First-principles data

formula & symmetry & system & theory & result \\
\hline
Sc$_{2}$CdSi$_{2}$ & P4/mbm & - & HSE06 & frequency of the lowest Γ-point optical mode (negative values denote imaginary frequencies) 69.65 cm^-1 \\
MnAuF$_{6}$ & R-3 & - & CHGNet 0.3.0 (machine-learned potential) & frequency of the lowest Γ-point optical mode (negative values denote imaginary frequencies) 78.16 cm^-1 \\
NiAlGe & P4/nmm & - & PBEsol & frequency of the lowest Γ-point optical mode (negative values denote imaginary frequencies) 121.8 cm^-1; ab-plane electron-phonon resistivity at 300 K 13.03 uOhm cm; c-axis resistivity due to electron-phonon scattering at 300 K 19.93 uOhm cm; electron-phonon coupling constant λ 0.327; conduction-electron mean free path at 300 K 8.874 nm \\
In4As2NP & Cm & - & PBEsol & frequency of the lowest Γ-point optical mode (negative values denote imaginary frequencies) 31.64 cm^-1 \\
Pd$_{3}$Si & Pm-3m & lattice fixed to that of Ni$_{3}$Si & MACE-MPA-0 (machine-learned potential) & frequency of the lowest Γ-point optical mode (negative values denote imaginary frequencies) 211.1 cm^-1 \\
wolframite-type gallium orthotantalate & - & - & PBEsol & frequency of the lowest Γ-point optical mode (negative values denote imaginary frequencies) 113.3 cm^-1; mean electronic dielectric constant ε$_{∞}$ 5.076; orientationally averaged refractive index in the long-wavelength limit 2.253 \\
YZrGe & P4/nmm & - & PBEsol & frequency of the lowest Γ-point optical mode (negative values denote imaginary frequencies) 97.71 cm^-1 \\
Sc$_{3}$As$_{2}$Se & Immm & - & r²SCAN & frequency of the lowest Γ-point optical mode (negative values denote imaginary frequencies) 116.2 cm^-1 \\
Zr$_{3}$Ga & Pmmn & - & PET-OMAD-S (machine-learned potential) & frequency of the lowest Γ-point optical mode (negative values denote imaginary frequencies) 39.83 cm^-1 \\
Ag2Ga2SSe3 & C2 & +1.6% biaxial strain in the (001) plane, other dimensions held & r²SCAN & frequency of the lowest Γ-point optical mode (negative values denote imaginary frequencies) 27.68 cm^-1 \\
HgIn$_{4}$As$_{4}$Se & R3m & - & PBEsol & frequency of the lowest Γ-point optical mode (negative values denote imaginary frequencies) 21.80 cm^-1 \\
LaOBr & P4/nmm & - & r²SCAN & frequency of the lowest Γ-point optical mode (negative values denote imaginary frequencies) 90.14 cm^-1 \\
CaLiYIn & F-43m & on the lattice of CaLiScIn & PBEsol & frequency of the lowest Γ-point optical mode (negative values denote imaginary frequencies) 132.6 cm^-1 \\
CsTiO$_{6}$I & P312 & (0001)-plane biaxial strain: -3% & PBEsol & frequency of the lowest Γ-point optical mode (negative values denote imaginary frequencies) 54.04 cm^-1; mean electronic dielectric constant ε$_{∞}$ 3.605; orientationally averaged refractive index in the long-wavelength limit 1.899; n$_{e}$ − n$_{o}$ -0.357 \\
Sc$_{3}$In$_{2}$Al$_{2}$N$_{7}$ & R-3m & (0001)-plane biaxial strain: -1% & PBEsol & frequency of the lowest Γ-point optical mode (negative values denote imaginary frequencies) 75.52 cm^-1 \\
PbHgTeSe & Cm & - & PBEsol & frequency of the lowest Γ-point optical mode (negative values denote imaginary frequencies) 15.22 cm^-1 \\
Mg$_{4}$Te$_{3}$O & P-43m & - & r²SCAN & frequency of the lowest Γ-point optical mode (negative values denote imaginary frequencies) 59.03 cm^-1 \\
BaSrCd2Zn2 & P-3m1 & - & PBEsol & frequency of the lowest Γ-point optical mode (negative values denote imaginary frequencies) 56.13 cm^-1 \\
Mo$_{3}$Ni & Cmmm & - & PBEsol & frequency of the lowest Γ-point optical mode (negative values denote imaginary frequencies) 64.88 cm^-1; electron-phonon coupling constant λ 0.642; conduction-electron mean free path at 300 K 5.364 nm \\
CeCuGe & P6$_{3}$/mmc & (0001) in-plane biaxial strain of +1.6%, no out-of-plane cell relaxation & PBEsol & frequency of the lowest Γ-point optical mode (negative values denote imaginary frequencies) 57.96 cm^-1 \\
PbZn$_{3}$SeTe$_{3}$ & Pmm2 & - & PBEsol & frequency of the lowest Γ-point optical mode (negative values denote imaginary frequencies) 19.92 cm^-1; mean electronic dielectric constant ε$_{∞}$ 9.422; orientationally averaged refractive index in the long-wavelength limit 3.070 \\
Ba$_{2}$AuAs & R-3m & - & HSE06 & frequency of the lowest Γ-point optical mode (negative values denote imaginary frequencies) 45.61 cm^-1 \\
IrAg$_{7}$ & Fm-3m & (001) in-plane biaxial strain of +3%, no out-of-plane cell relaxation & CHGNet 0.3.0 (machine-learned potential) & frequency of the lowest Γ-point optical mode (negative values denote imaginary frequencies) 39.97 cm^-1 \\
Ag$_{2}$CdGeS$_{4}$ & I-42m & -1% uniaxial deformation along [100] & HSE06 & frequency of the lowest Γ-point optical mode (negative values denote imaginary frequencies) 41.39 cm^-1 \\
carborundum & P3m1 & (11-20) in-plane biaxial strain of +3%, no out-of-plane cell relaxation & HSE06 & frequency of the lowest Γ-point optical mode (negative values denote imaginary frequencies) 167.6 cm^-1 \\
LaLuZrGa$_{2}$ & I-4m2 & at p = 4 GPa & r²SCAN & frequency of the lowest Γ-point optical mode (negative values denote imaginary frequencies) 83.10 cm^-1 \\
ordered SrS$_{0.5}$Te$_{0.5}$ & P4/mmm & - & PBEsol & frequency of the lowest Γ-point optical mode (negative values denote imaginary frequencies) 52.73 cm^-1 \\
ZnCdSSe & Cm & at p = 1 GPa & PBEsol & frequency of the lowest Γ-point optical mode (negative values denote imaginary frequencies) 38.33 cm^-1 \\
Ca3AlO & Pm-3m & -0.5% uniaxial strain along [110] & HSE03 & frequency of the lowest Γ-point optical mode (negative values denote imaginary frequencies) 151.7 cm^-1 \\
Cr$_{8}$N & Fm-3m & - & PBEsol & frequency of the lowest Γ-point optical mode (negative values denote imaginary frequencies) -33.83 cm^-1 \\
AgPdSn & Imm2 & - & PET-OMat-S (machine-learned potential) & frequency of the lowest Γ-point optical mode (negative values denote imaginary frequencies) 102.1 cm^-1 \\
Al$_{3}$NP$_{2}$ & Imm2 & at p = 10 GPa & PBEsol & frequency of the lowest Γ-point optical mode (negative values denote imaginary frequencies) 118.5 cm^-1 \\